Computed values

Crystal; Case; Method; Remark; Result
polar orthorhombic (Pca21) ZrO2 with Gd on 6.25% of the cation sites and compensating vacancies on 1.56% of the O sites; epitaxially strained to the (111) plane of the polar phase at -2% biaxial strain, in its own lowest-energy orientation, single Zr30Gd2O63 SQS; r2SCAN+rVV10; the best-oriented polar phase is strongly distorted; "cell volume normalized per cation site 33.84 Å^3; average anion off-centring along the polar direction, relative to the fluorite sites 0.185 angstrom; half the trace of the in-plane stress tensor (tensile positive) -4.9 GPa"
F_i defect in amorphous In-Ga oxide, cation ratio In:Ga = 1:5; site of a twofold-coordinated fluoride anion at charge -1, F–Ga distances of 1.87 and 2.16 Å, Fermi energy at the conduction band edge, with respect to ½F2; DFT-HSE06; "a learned potential made the glass; not checked against measurements; one site in one model"; E_form, charge state -1 -3.16 eV
gaseous NClBr⁺; cation of: bromochloronitrogen; ωB97M-V//ωB97X-D3(BJ); -; multiplicity of the most stable spin state 1
hydroxylated m-ZrO2(-111) with 4.5 bridging OH/nm²; reaction O-H* + Si(nPr)(OMe)3 → O-Si(nPr)(OMe)2* + MeOH (Si(nPr)(OMe)3 = trimethoxy(propyl)silane), lateral cell area: 1.33 nm²; ωB97M-V//r2SCAN+rVV10; r2SCAN+rVV10 missed its lab check on barriers; transition-state energy relative to the separated reactants -1.78 eV
a-SiO2 slab with 4.1 surface OH per nm²; "reaction [C4H12NSi]* + Mo(PhEt)2 → [C4H12NSi]Mo(PhEt)* + PhEt (Mo(PhEt)2 = bis(ethylbenzene)molybdenum) at a full inhibitor layer of bis(dimethylamino)dimethylsilane (bound by SiMe2(NMe2)2 + H* → SiC4H12N* + C2H7N; 2.1 per nm²), 10 Pa gas pressure, 1.45 nm² cell"; transition-state theory on rev-vdW-DF2//r2SCAN+rVV10; "not checked against measurements; from a constrained structure, not a true saddle; one patch of a glass that a learned potential made; the slab has a lower form; with estimated vibrations"; "Arrhenius parameter Ea for the rate constant from the adsorbed state at 250 °C 2.00 eV; lg(k/s⁻¹) for the reaction starting from the adsorbed state, 250 °C -6.5; log10 of the reaction probability per impingement at T = 250 °C -20.6"
scandium-doped GaN, rocksalt phase, doping level 20.8% of cation sites; relaxed lattice parameters and positions (zero stress), one Ga38Sc10N48 SQS, no configurational averaging; HSE06 on r2SCAN+rVV10 geometries; the same calculation in r2SCAN+rVV10 missed its lab check; relative energy (wurtzite phase = 0) 597.6 meV per formula unit
CH2C(O)NC* + O* → CHC(O)NC* + OH* step on the (10-15) surface of Ru; -; rev-vdW-DF2; this method missed its lab check; activation energy relative to the separately adsorbed reactants 1.51 eV
otherwise Cl-terminated Ge(001)-(2×1); reaction SiH4(g) → SiH3* + H* (dissociative adsorption) at the two atoms of one dimer (bare Ge and bare Ge), 2.56 nm² slab cell; transition-state theory on HSE06-D3(BJ)//r2SCAN+rVV10 with a ωB97M-V cluster correction; r2SCAN+rVV10 missed its lab check on barriers; "log10 r (r in s⁻¹ per free site), from the gas phase at 1 Torr and 300 °C 1.3; log10 r (r in s⁻¹ per free site), from the gas phase at 1 Torr and 400 °C 1.6; log10 r (r in s⁻¹ per free site), from the gas phase at 1 Torr and 500 °C 1.9"
elementary step cyclo[CH(O)CHCH2CH2CHCH]* → 1,3-CHD* + O* over Ir(211); chd: 1,3-cyclohexadiene; harmonic transition-state theory on rev-vdW-DF2; this method missed its lab check on barriers; "lg(k_fwd/s⁻¹) at 200 °C 3.3; lg(k_fwd/s⁻¹) at 300 °C 5.0; lg(k_fwd/s⁻¹) at 400 °C 6.2; log10 of the reverse rate coefficient in s⁻¹ per surface site at 300 °C, for unit coverages of the reacting species -9.5"
otherwise H-saturated Si(110); reaction BCl3(g) → BCl2* + Cl* (dissociative adsorption) at two bonded surface atoms (bare Si and bare Si), 1.25 nm² slab cell; transition-state theory on HSE06-D3(BJ)//r2SCAN+rVV10 with a ωB97M-V cluster correction; "r2SCAN+rVV10 missed its lab check on barriers; a barrierless path may exist"; "log10 r (r in s⁻¹ per free site), from the gas phase at 1 Torr and 400 °C 4.3; log10 r (r in s⁻¹ per free site), from the gas phase at 1 Torr and 600 °C 3.8; log10 r (r in s⁻¹ per free site), from the gas phase at 1 Torr and 800 °C 3.6; log10 r (r in s⁻¹ per free site), from the gas phase at 1 Torr and 1000 °C 3.4; log10(k/s⁻¹) from the adsorbed state at 400 °C 11.7; log10(k/s⁻¹) from the adsorbed state at 600 °C 11.8"
amorphous-phase Ga2O3; "19 O atoms (those within 4 Å of the defect) at an O vacancy holding one H (charge -1; as H on metal; the missing O was bonded to 4 Ga; nearest metals Ga at 1.2 Å, Ga at 1.5 Å, Ga at 3.2 Å, Ga at 3.4 Å and Ga at 3.4 Å)"; DFT-r2SCAN; "not checked against measurements; a learned potential made the glass; metals trap two of the electrons, and in HSE06 such forms are almost never as stable as charge +1; without the cell's charged background, about 0.2 eV higher per unit of positive charge"; average initial-state O 1s core-level binding energy shift relative to the same atoms in the defect-free structure -0.07 eV
thermal atomic layer deposition of molybdenum on Mo(110) with MoCp(CO)2(NO) as the precursor and O2 as the co-reactant; doses: 10 Pa for 2 s then 100 Pa for 10 s, with 5 s purges; a mean-field microkinetic model on rev-vdW-DF2 (worse than guessing on published processes); "this model missed its lab check; the model has no sink for the precursor's carbon, so any that stays limits growth; saturation is unsure, as dense layers rebuild the surface; no growth of Mo, with solid MoO2 favoured; that may be false, as this functional puts deposition too far uphill"; "net Mo growth per cycle at 100 °C 0.00 atoms/nm²; net Mo growth per cycle at 200 °C 0.00 atoms/nm²"